First-principles data

SiH4 on the (321) surface of molybdenum precovered with 7.2 bromine atoms per nm², 1.11 nm² cell; rev-vdW-DF2 (remark: an adsorbed state may be short-lived; it may split as it lands); shortest bond from adsorbate H to surface Mo 2.09 Å; longest Si-H bond length within the adsorbate 1.54 Å
atomic H adsorbate on the Si termination of Mo3Si(110) after preadsorption of N(CH3)2 to a surface density of 3.7 per nm², 1.35 nm² cell; rev-vdW-DF2 (remark: the search may have missed a lower arrangement of the layer); shortest bond from adsorbate H to surface Mo 1.90 Å